Calculated properties

r²SCAN run on CsSc5S8 in C2/m finished: minimum scandium–sulfur bond distance d_min = 2.49 Å, minimum cesium–sulfur bond distance d_min = 3.59 Å
r2SCAN+U+rVV10 run on KCuSbBr6 in C2 finished: minimum copper–bromine bond distance d_min = 2.44 Å, minimum antimony–bromine bond distance d_min = 2.68 Å, minimum potassium–bromine bond distance d_min = 3.21 Å
r²SCAN run on Y5Ni2Bi in I4/mcm finished: minimum yttrium–nickel bond distance d_min = 2.86 Å, minimum yttrium–bismuth bond distance d_min = 3.31 Å
r²SCAN run on Sr3Ta4O12F2 in R-3m finished: minimum tantalum–oxygen bond distance d_min = 1.98 Å, minimum strontium–fluorine bond distance d_min = 2.31 Å
r²SCAN run on Ba14SrCa in P4/mmm finished: minimum barium–calcium bond distance d_min = 4.31 Å, nearest-neighbour Ba–Ba distance = 4.35 Å, minimum barium–strontium bond distance d_min = 4.39 Å
r²SCAN run on Co2RhPt3 in Cmmm finished: minimum cobalt–platinum bond distance d_min = 2.64 Å, minimum cobalt–rhodium bond distance d_min = 2.67 Å
r2SCAN+U run on Rb2LiPuI5 in Cmc21 finished: minimum lithium–iodine bond distance d_min = 2.69 Å, minimum plutonium–iodine bond distance d_min = 3.21 Å, minimum rubidium–iodine bond distance d_min = 3.62 Å
r²SCAN run on CaMnFeGe2 in I-4m2 finished: minimum iron–germanium bond distance d_min = 2.48 Å, minimum manganese–germanium bond distance d_min = 2.48 Å, minimum calcium–germanium bond distance d_min = 3.16 Å
r²SCAN run on Sr2SiO4 in P21/m finished: minimum silicon–oxygen bond distance d_min = 1.62 Å, minimum strontium–oxygen bond distance d_min = 2.46 Å
r²SCAN run on Mg2RuAl3 in P63/mmc finished: minimum ruthenium–aluminum bond distance d_min = 2.57 Å, minimum magnesium–aluminum bond distance d_min = 2.96 Å
r²SCAN run on Zr3TaFe4 in P4/mmm finished: minimum tantalum–iron bond distance d_min = 2.65 Å, minimum zirconium–iron bond distance d_min = 2.73 Å
r²SCAN run on LaNiCuAl2 in P4/nmm finished: minimum nickel–aluminum bond distance d_min = 2.43 Å, minimum copper–aluminum bond distance d_min = 2.49 Å, minimum lanthanum–aluminum bond distance d_min = 3.26 Å